Computed values

At the r2SCAN level, Ti2RhAl intermetallic in F-43m shows an ε″ (interband, 3 eV) of 18 and an ε″ (interband, 5 eV) of 8.5.
According to GW (G₀W₀@r²SCAN), GaSi3C3N in Pm has a theoretical E_gap of 3.94 eV.